gas-phase electron-impact dissociative ionization e + AlCl2(NSi2H6) → AlCl2⁺ + NSi2H6 + 2e | PBE0-D3(BJ)//ωB97X-D3(BJ) (remark: not checked against measurements) | thermochemical threshold energy at 0 K 12.52 eV
the gas-phase dissociative ionization e⁻ + Mg(NEt2)(OH) → Mg(NEt2) + OH⁺ + 2 e⁻ | PBE0-D3(BJ)//ωB97X-D3(BJ) (remark: not checked against measurements) | thermochemical threshold energy at 0 K 17.43 eV